Task: estimate the PBEsol result for the (010) facet of tungsten diarsenide [Cmc2_1] (5.9 Å thick).
Answer: density of states within about 0.2 eV of the Fermi level 0.763 states/eV per atom

Q: What does PBEsol give for the (110) facet of AgCuScY [P4mm] (9.5 Å thick)?
A: The density of states within about 0.2 eV of the Fermi level is 0.895 states/eV per atom.

Task: estimate the HSE06 result for the (110) facet of MnMoNbTa [P4mm] (11.0 Å thick) (remark: doubtful: the cells may be in different spin or electronic states, so their differences needn't come from the stated change).
Answer: density of states within about 0.2 eV of the Fermi level 0.626 states/eV per atom

Task: estimate the optPBE-vdW result for the (100) surface of Ni7GaP2 [I4/mmm] (5.4 Å film).
Answer: density of states within about 0.2 eV of the Fermi level 0.605 states/eV per atom

Task: estimate the PBEsol result for the (100) facet of Al2GaMn [I4/mmm] (7.5 Å thick).
Answer: density of states within about 0.2 eV of the Fermi level 0.541 states/eV per atom, spin polarisation near the Fermi level -3.87 % and largest spin moment on one atom 2.536 μB

Q: What does HISS give for the (100) facet of C4TaZr4 [I4/m] (14.5 Å thick)?
A: The density of states within about 0.2 eV of the Fermi level is 0.355 states/eV per atom.

Q: What does r2SCAN+D4 give for the (110) facet of Ca2Sr5 [C2/m] (10.6 Å thick)?
A: The density of states within about 0.2 eV of the Fermi level is 1.308 states/eV per atom.

Task: estimate the r2SCAN result for CoNi2 [P-3m1].
Answer: density of states within about 0.2 eV of the Fermi level 1.007 states/eV per atom, mean Fermi velocity 3.583 10⁵ m/s, spin polarisation near the Fermi level -73.03 % and largest spin moment on one atom 1.897 μB

Task: estimate the OFR2 result for Hf6In2N [P-3m1].
Answer: density of states within about 0.2 eV of the Fermi level 0.905 states/eV per atom

Task: estimate the N12 result for a (010) film of CN (about 11 Å thick, with Ge for the outermost C).
Answer: density of states within about 0.2 eV of the Fermi level 0.180 states/eV per atom

Q: What does PBEsol give for the (001) facet of In6LaNi4 [I-42m] (14.2 Å thick)?
A: The density of states within about 0.2 eV of the Fermi level is 0.734 states/eV per atom.

Task: estimate the HSE06 result for the (110) facet of AlCu4 [I4/m] (12.2 Å thick).
Answer: density of states within about 0.2 eV of the Fermi level 0.242 states/eV per atom